## Ni3ZnB2 [C2/m], (001) surface, slab: large
r²SCAN results
H adsorption energy (r2SCAN): -0.23 eV
S adsorption energy (r2SCAN): -1.65 eV
r2SCAN adsorption energy of H relative to that of S: 1.42 eV

## low-temperature Ir2LaSi2(001) surface, slab: large
r²SCAN results
H adsorption energy (r2SCAN): -0.25 eV
CO adsorption energy (r2SCAN): -2.05 eV
E_ads(H) − E_ads(CO) (r²SCAN): 1.80 eV

## NiTe2(0001) surface [P6_3/mmc, hexagonal], slab: large
r²SCAN results
H adsorption energy (r2SCAN): 0.58 eV

## Al20Ru11Ni11Te2(001) surface [P-4m2, tetragonal], slab: large
r²SCAN results
H adsorption energy (r2SCAN): 0.05 eV
OOH adsorption energy (r2SCAN): 4.59 eV
E_ads(H) − E_ads(OOH) (r²SCAN): -4.54 eV

## monoclinic Sn5Cu6(112) surface, slab: large
r²SCAN results
H adsorption energy (r2SCAN): -0.10 eV
CO adsorption energy (r2SCAN): -0.94 eV
E_ads(H) − E_ads(CO) (r²SCAN): 0.84 eV

## Bi8ZnNi7Mg8(111) surface [F-43m, cubic]
r²SCAN results
H adsorption energy (r2SCAN): -0.72 eV

## V18Te17(11-20) surface [P-6m2, hexagonal], slab: large
r²SCAN results
H adsorption energy (r2SCAN): -1.03 eV

## GdCu3Mn4O12 [Im-3], (110) surface, slab: large
r²SCAN results
H adsorption energy (r2SCAN): -1.81 eV
Cl adsorption energy (r2SCAN): -0.74 eV
r2SCAN adsorption energy of H relative to that of Cl: -1.07 eV

## orthorhombic Ni2Si(210) surface
r²SCAN results
H adsorption energy (r2SCAN): -0.65 eV
N adsorption energy (r2SCAN): -0.01 eV
r2SCAN adsorption energy of H relative to that of N: -0.64 eV

## Ni8Cu3ZnGa2Ge5 [P1]
r²SCAN results
H adsorption energy (r2SCAN): -0.64 eV

## CuBiS(001) surface [Pnma, orthorhombic], slab: large
r²SCAN results
remark: relaxed again to an a axis 8% longer than its try's
H adsorption energy (r2SCAN): -0.11 eV
Cl adsorption energy (r2SCAN): -0.98 eV
r2SCAN adsorption energy of H relative to that of Cl: 0.87 eV

## C40 TaSi2(11-21) surface [P6_222, hexagonal], slab: large
r²SCAN results
H adsorption energy (r2SCAN): -0.33 eV
S adsorption energy (r2SCAN): -2.02 eV
r2SCAN adsorption energy of H relative to that of S: 1.69 eV

## Sn10In3Zn3Ni8(0001) surface [R3m, rhombohedral], slab: large
r²SCAN results
H adsorption energy (r2SCAN): -0.12 eV
CO adsorption energy (r2SCAN): -1.14 eV
E_ads(H) − E_ads(CO) (r²SCAN): 1.02 eV

## Sn2GaIr6B3(0001) surface [P-62m, hexagonal], slab: large
r²SCAN results
H adsorption energy (r2SCAN): -0.36 eV
S adsorption energy (r2SCAN): -1.28 eV
r2SCAN adsorption energy of H relative to that of S: 0.93 eV

## RbBaTa2Nb3O9 [P4mm], (001) surface, slab: large
r²SCAN results
H adsorption energy (r2SCAN): -0.39 eV
S adsorption energy (r2SCAN): -1.53 eV
r2SCAN adsorption energy of H relative to that of S: 1.14 eV

## Sn6Ni3La2Ba(010) surface [Cmcm, orthorhombic], slab: large
r²SCAN results
H adsorption energy (r2SCAN): -0.48 eV
CO adsorption energy (r2SCAN): -2.29 eV
E_ads(H) − E_ads(CO) (r²SCAN): 1.80 eV

## Sn3Mg3Sc2(10-12) surface [P6_3/mcm, hexagonal], slab: large
r²SCAN results
H adsorption energy (r2SCAN): -0.32 eV

## Fe3B4(121) surface [Immm, orthorhombic], slab: large
r²SCAN results
H adsorption energy (r2SCAN): -0.56 eV

## NiW2P4(0001) surface [R-3m, rhombohedral]
r²SCAN results
H adsorption energy (r2SCAN): -0.80 eV
SH adsorption energy (r2SCAN): -0.94 eV
E_ads(H) − E_ads(SH) (r²SCAN): 0.13 eV

## In5Pd4Ir(010) surface [Cmmm, orthorhombic], slab: large
r²SCAN results
H adsorption energy (r2SCAN): 0.03 eV
CO adsorption energy (r2SCAN): -0.63 eV
E_ads(H) − E_ads(CO) (r²SCAN): 0.66 eV

## Zn2Pt6Ni(001) surface [Amm2, orthorhombic]
r²SCAN results
H adsorption energy (r2SCAN): -0.67 eV
O adsorption energy (r2SCAN): 1.10 eV
r2SCAN adsorption energy of H relative to that of O: -1.76 eV

## Pd3Se8(103) surface [P2_1, monoclinic]
r²SCAN results
H adsorption energy (r2SCAN): -0.12 eV
OOH adsorption energy (r2SCAN): 3.62 eV
E_ads(H) − E_ads(OOH) (r²SCAN): -3.74 eV

## Ti2Cu4Pb [Cmcm], (010) surface, slab: large
r²SCAN results
H adsorption energy (r2SCAN): -0.29 eV
OH adsorption energy (r2SCAN): -0.23 eV
E_ads(H) − E_ads(OH) (r²SCAN): -0.06 eV

## Cu3Zr8N8S6 [R-3m], (0001) surface, slab: large
r²SCAN results
H adsorption energy (r2SCAN): 0.28 eV
OH adsorption energy (r2SCAN): 0.94 eV
E_ads(H) − E_ads(OH) (r²SCAN): -0.66 eV

## NiNbSi(210) surface [Pnma, orthorhombic], slab: large
r²SCAN results
H adsorption energy (r2SCAN): -0.86 eV

## VCr2InK2S8(001) surface [C2/m, monoclinic], slab: large
r²SCAN results
H adsorption energy (r2SCAN): -0.27 eV
OH adsorption energy (r2SCAN): 0.68 eV
E_ads(H) − E_ads(OH) (r²SCAN): -0.95 eV

## MnP-type CoP(011) surface, slab: large
r²SCAN results
H adsorption energy (r2SCAN): -0.20 eV
S adsorption energy (r2SCAN): -0.46 eV
r2SCAN adsorption energy of H relative to that of S: 0.25 eV

## Cu4Te2SeS [I-42m], (001) surface, slab: large
r²SCAN results
H adsorption energy (r2SCAN): -0.10 eV

## Ti2AlN3(001) surface [P4/nmm, tetragonal], slab: large
r²SCAN results
H adsorption energy (r2SCAN): 0.16 eV

## RhPdBi6 [Pmmn], (001) surface, slab: large
r²SCAN results
H adsorption energy (r2SCAN): 0.17 eV
CO adsorption energy (r2SCAN): -0.69 eV
E_ads(H) − E_ads(CO) (r²SCAN): 0.86 eV

## Pd33RhMn10I2(001) surface [Amm2, orthorhombic], slab: large
r²SCAN results
H adsorption energy (r2SCAN): -0.22 eV

## Tl15Au31NiGeAs4P28(001) surface [Pm, monoclinic]
r²SCAN results
H adsorption energy (r2SCAN): 0.01 eV
CO adsorption energy (r2SCAN): -0.94 eV
E_ads(H) − E_ads(CO) (r²SCAN): 0.95 eV